[DFT (r2SCAN)] B6C3HfTh2 in P6/mmm, No. 191: volume per atom = 11.3 Å3/atom
[r2SCAN+rVV10] Ge3LaV in P6_3/mmc, No. 194: spectral width of the hyperbolic region = 0.00 eV, C*ab = 1, lightness L* = 80, a* = 1, CIE b* = 1, solar-weighted absorptance of a planar surface = 45 %
[r2SCAN+rVV10] Al2Bi6Ca5 (130) in Pbam, No. 55: specific surface energy = 0.64 J/m²
[DFT (LDA)] Mn3Rb2Te4 in Ibam, No. 72, compare: mixture: V0 (LDA) = 28.28 Å3/atom, E_f (LDA) = -0.358 eV/atom, LDA max. site moment = 3.61 μB
[rev-vdW-DF2] ClIPdTe in P-1, No. 2: formation energy from the elements = -0.44 eV/atom
[DFT (r2SCAN)] FeMn7 in Fm-3m, No. 225: volume per atom = 13.5 Å3/atom
[Boltzmann equation in r2SCAN] Ca2O6SnTi in P2_1/c, No. 14, temperature: 300: lattice thermal conductivity (κxx + κyy + κzz)/3 at room temperature in r2SCAN = 5.77 W/(m·K), smallest principal value of the lattice thermal conductivity tensor at room temperature from the Boltzmann transport equation with r²SCAN = 5.55 W/(m·K), ratio of maximum to minimum directional lattice thermal conductivity at room temperature from the Boltzmann transport equation with the r2SCAN functional = 1.11, mean fractional phonon linewidth at room temperature from r²SCAN Boltzmann transport calculations = 2.18 %, ratio of coherence conductivity κc to total lattice thermal conductivity κL at room temperature (BTE with the r2SCAN functional) = 11.65 %
[hybrid DFT (HSE06)] Al8GeO14 in Pmc21: computed Eg^dir = 3.87 eV, computed fundamental gap including spin–orbit effects = 3.87 eV
[hybrid DFT (HSE06)] CaSb2Te4 in R-3m, No. 166: computed Eg^dir = 0.71 eV
[DFT (r2SCAN)] CsTi3Bi5 in P6/mmm: incompressibility = 26 GPa
[DFT (r2SCAN)] Tb2CoOs3 in R-3m: formation energy from the elements = -0.30 eV/atom
[r2SCAN+DMFT at 600 K with a fixed double counting, paramagnetic, from the conductivity under 0.5 eV] CoSiZr in Pnma, No. 62: effective plasma frequency ωp from the DMFT optical spectral weight below 0.5 eV = 3.06 eV